First-principles data

MACE-MPA-0 (machine-learned potential) gives the (10-10) surface of WMoC2 in P-3m1 (5.1 Å film) a surface energy per unit area of 2.64 J m-2.